Compound; Space group; Case; Theory; Largest long-lived d-shell local moment in the paramagnetic state [Bohr magnetons]; max. d-shell μ_inst [Bohr magnetons]
(11-20) VS surface; P-6m2, no. 187; film thickness 9.3 Å; PBEsol+DMFT; 1.938; 2.534